Computed values

Within r²SCAN with semicore states, an In atom (bonded to 5 O at 2.05 to 2.25 Å) in glassy In2O3 (undefected host, quenched structure no. 7) (remark: such values missed their lab check, which had only other elements; a learned potential made the glass; the sign means little, as η is near 1) is found to have a ¹¹⁵In C_Q of -226 MHz. An In atom (bonded to 5 O at 2.05 to 2.28 Å) in amorphous In-Zn oxide (In:Zn = 5:1) (defect-free, quenched sample 5) was studied in r²SCAN with semicore states (remark: such values missed their lab check, which had only other elements; a learned potential made the glass), where its ¹¹⁵In C_Q equals -323 MHz.